DFT results

Formula	Symmetry	Case	Functional	Remark	Substitution energy E_sub [eV]
Zr5Co2Ga	I4/mcm	Sn substituting for Ga, 1 in 4	PET-OMat-S (machine-learned potential)	-	-0.02
Mg2ZrTiN4	P2/m, #10	point defect Si_N (next to 3 Mg, 1 Ti and 2 Zr), 1 of 16 replaced	DFT (PBEsol)	-	6.75
fluorite-type PtSn2	Fm-3m	Cr substituting for Pt, 1 in 8	r2SCAN meta-GGA	-	1.71
rhombohedral BaBiO3	R-3	Se substituting for O, 1 in 18	SevenNet-l3i5 (machine-learned potential)	-	2.73
KAgOsCl6	P312, #149	point defect I_Cl, 1 of 18 replaced	r2SCAN+rVV10	doubtful: it includes the strain energy of another functional's geometry	0.33
Ga4PAs2Sb	P3m1	Te substituting for Sb (site 1 of 2), 1 in 6	DFT (PBEsol)	-	0.26
stannite-type silver zinc tin sulfide	-	point defect Cu_Ag, 1 of 8 replaced	PET-OMat-S+D3(BJ) (machine-learned potential)	-	-0.25
Ta2VO6	P42/mnm	Mo substituting for Ta, 1 in 8	mBEEF	not the ground state; doubtful: it includes the strain energy of another functional's geometry	3.19
In3GaP2Sb2	P1, #1	point defect Si_Ga, 1 of 4 replaced	DFT-LDA	doubtful: it includes the strain energy of another functional's geometry	1.06
MgGeAs2	I-42d	P substituting for Ge, 1 in 8	r2SCAN meta-GGA	-	1.39
In3Ga2AlN6	P2, #3	point defect O_N (next to 2 Ga and 2 In), 1 of 12 replaced	SevenNet-l3i5 (machine-learned potential)	-	-2.06
Hf3Te2	I4/mmm, #139	point defect Au_Hf (13-fold site), 1 of 15 replaced	DFT-LDA	doubtful: it includes the strain energy of another functional's geometry	0.59
Hf3W2Ti3Si8	Pm, #6	point defect Ga_Si (site 8 of 8), 1 of 16 replaced	HSE06 hybrid DFT	-	0.02
SrYCuS3	Cmcm, #63	point defect Sc_Y, 1 of 6 replaced	SevenNet-0 (machine-learned potential)	-	0.45
In6N2P3Sb	Pm, #6	point defect S_P (site 2 of 3), 1 of 6 replaced	r2SCAN meta-GGA	-	-0.74
Mg3Y2Si3N8	Pm	Sb substituting for Si (site 2 of 2), 1 in 6	r2SCAN+rVV10	doubtful: it includes the strain energy of another functional's geometry	5.71
Hf2Zr2Al3	P6/mmm, #191	point defect Ta_Zr, 1 of 12 replaced	DFT (PBEsol)	-	0.78
Nb2S	C2/m, #12	point defect Cl_S (site 1 of 2), 1 of 12 replaced	PET-MAD-S 1.6 (machine-learned potential)	-	1.60
cadmium silicon phosphide	I-42d, #122	point defect Ge_Cd, 1 of 10 replaced	HSE06 hybrid DFT	-	2.07
Ti2CrZn	P4/mmm, #123	point defect Mo_Ti, 1 of 16 replaced	HSE06 hybrid DFT	-	0.30
ordered Ge0.125Si0.875	P1, #1	point defect Sb_Si (site 6 of 14), 1 of 28 replaced	revTPSS	doubtful: it includes the strain energy of another functional's geometry	0.88
Cu2ZnAlTe4	I-42m	S substituting for Te, 1 in 16	r2SCAN+D3(BJ)-ATM	-	-0.75
zinc-blende gallium(III) nitride	F-43m, #216	point defect F_N, 1 of 16 replaced	HSE06 hybrid DFT	doubtful: it includes the strain energy of another functional's geometry	0.53
Ca8PtIn2	P-1, #2	point defect Ga_In, 1 of 6 replaced	DFT (PBEsol)	-	0.20